Calculated properties

[PBE] ordered CuIn₀.₅Ga₀.₅Se₂ in I-4, #82: lattice constant a = 5.781 Å, lattice constant c = 11.55 Å
[MACE-MPA-0 (machine-learned potential)] Ca2 H9 Mg1 Ni3 in P-3m1, #164: bulk modulus = 94 GPa
[PBE0@PBE] Ga1 N2 O1 P1 in Cm, #8, (010)-oriented surface, 8.8 Å thick: computed smallest direct gap = 5.247 eV
[GFN1-xTB (tight binding)] Al4As3P in P-43m: shear modulus (Hill average) = 30.44 GPa, Young's modulus (Hill average) = 79.52 GPa, highest zone-centre vibration of the computed cell = 386.2 cm⁻¹, energy of mixing from AlP and AlAs in the F-43m structure = -20.06 meV/atom, Poisson's ratio (Hill average) = 0.306, Vickers hardness (empirical estimate) = 4.596 GPa
[PBEsol] ZrO₂ (zirconium(IV) oxide) in P4₂/nmc, #137, (100)-oriented surface, 9.1 Å thick: electron affinity = 2.2 eV; vs lab value: ZrO2 (phase not stated): electron affinity 2.5 eV
[PW91] Hf2 O5 Rb2 in P4/mmm, #123, neutral hafnium vacancy (V_Hf), periodic cell with 36 atoms (remark: doubtful: the moment doesn't fit the electron count, so bands are partly filled on this k-mesh): net spin moment of the cell = 2.894 μB, largest spin moment on one atom = 0.330 μB
[r2SCAN] Al1 Ga1 S3 in C2/m, #12, (001)-oriented surface, 13.5 Å thick: mean distance to the nearest neighbour = 2.259 Å, distance between the film's outermost nuclei = 12.46 Å, shortest distance between two atoms = 2.217 Å
[PBEsol] Br1 Cs3 I2 in Cmmm, #65, (100)-oriented surface, 15.7 Å thick: surface energy = 0.1 J/m²